First-principles data

Within PET-MAD-S 1.6 (machine-learned potential), CaMg2CdSe4 in I4/mmm is found to have a volume of 22.7 Å^3/atom.
orthorhombic InGa3As2Sb2 in Fmm2 was studied in r2SCAN, where its volume equals 27.2 Å^3/atom.
Within PET-OMAD-S (machine-learned potential), rhombohedral Rh4Cu in R-3m is found to have a volume of 13.1 Å^3/atom.
tetragonal Cu8In in I4/mmm was studied in PBEsol, where its volume equals 12.3 Å^3/atom.
orthorhombic WIrO4 in Cmmm was studied in PBEsol, where its volume equals 10.9 Å^3/atom.
Within PBEsol, tetragonal CuIrIn4 in P4/mmm is found to have a volume of 20.8 Å^3/atom.
Within MACE-MPA-0 (machine-learned potential), orthorhombic BaCaCdAs2 in Cmc21 is found to have a volume of 29.0 Å^3/atom.
monoclinic Ta4Se3S5 in Cm was studied in r²SCAN+D3(BJ), where its volume equals 20.8 Å^3/atom.
Within PBEsol, monoclinic Fe3Co2Ga in C2/m is found to have a volume of 11.2 Å^3/atom.
hexagonal Zr6CuGa2 in P-62m was studied in PBEsol, where its volume equals 19.6 Å^3/atom.
Within r2SCAN, monoclinic Ca2ScIn3O8 in Cm is found to have a volume of 12.4 Å^3/atom.
monoclinic Rh3Al4 in C2/m was studied in BEEF-vdW, where its volume equals 15.0 Å^3/atom.
Within PET-OMat-S+D3(BJ) (machine-learned potential), rhombohedral Na2PtI6 in R-3 is found to have a volume of 33.4 Å^3/atom.
Nb8W in I4/mmm was studied in PBEsol, where its volume equals 17.3 Å^3/atom.
hexagonal La3CoAl3Si2 in P-62m was studied in PBEsol, where its volume equals 20.8 Å^3/atom.
orthorhombic LaPt2Au2 in Immm was studied in MS-B86bl, where its volume equals 20.0 Å^3/atom.